First-principles data

compound  symmetry  theory  result
monoclinic C4H10N12O8  #15  r2SCAN+rVV10 shifted to the HSE06 gap  index of refraction at 589 nm for light polarized 19° from the c-axis 1.68; refractive index along the b axis at 589 nm 1.75; refractive index at 589 nm for light polarized at 17° to a 1.84
rhombohedral Li3TeS3Br  #160  r2SCAN shifted to the HSE06 gap  no(589 nm) 2.27; refractive index nc at 589 nm 2.07
triclinic HgGa2Se3S  #1  r2SCAN+rVV10 shifted to the HSE06 gap  index of refraction at 589 nm for light polarized 32° from the c-axis 2.89; refractive index at 589 nm for light polarized at 44° to a 3.01; refractive index n at 46° from [010] (λ = 589 nm) 3.09
rhombohedral BaPb2(CO3)2F2  #166  r2SCAN+rVV10 shifted to the HSE06 gap  no(589 nm) 2.01; refractive index nc at 589 nm 1.82
trigonal BSe (boron monoselenide)  #164  r2SCAN+rVV10 shifted to the HSE06 gap  no(589 nm) 2.85; refractive index nc at 589 nm 2.33
SrSn2S3  P21/c  r2SCAN+rVV10 shifted to the HSE06 gap  refractive index at 589 nm for light polarized at 26° to a 3.70; index of refraction at 589 nm for light polarized 20° from the c-axis 3.96; refractive index along the b axis at 589 nm 4.13
monoclinic NaMgCuH4  #11  r2SCAN shifted to the HSE06 gap  refractive index at 589 nm for light polarized nearly perpendicular to the ab plane 2.05; refractive index at 589 nm for light polarized at 8° to a 2.16; refractive index along the b axis at 589 nm 2.16
triclinic Li3Cr2(PO4)2F2  #2  r2SCAN+U shifted to the HSE06 gap  refractive index n at 41° from [010] (λ = 589 nm) 1.69; refractive index n at 49° from [010] (λ = 589 nm) 1.72; index of refraction at 589 nm for light polarized 16° from the c-axis 1.80
monoclinic NaInGeS3  #11  r2SCAN+rVV10 shifted to the HSE06 gap  refractive index at 589 nm for light polarized at 49° to a 2.56; index of refraction at 589 nm for light polarized 38° from the c-axis 2.92; refractive index along the b axis at 589 nm 3.28
orthorhombic La2MoTe3O12  #62  r2SCAN shifted to the HSE06 gap  refractive index at 589 nm for light polarized along a 2.04; refractive index along the b axis at 589 nm 2.05; refractive index nc at 589 nm 2.06
orthorhombic ZnPdP2O7  #74  r2SCAN shifted to the HSE06 gap  refractive index at 589 nm for light polarized along a 1.87; refractive index along the b axis at 589 nm 1.94; refractive index nc at 589 nm 2.00
NaMnGe2Cl8  P-1  r2SCAN+U+rVV10 shifted to the HSE06 gap  refractive index n at 32° from [010] (λ = 589 nm) 1.26; refractive index at 589 nm for light polarized at 37° to a 1.78; index of refraction at 589 nm for light polarized 18° from the c-axis 1.96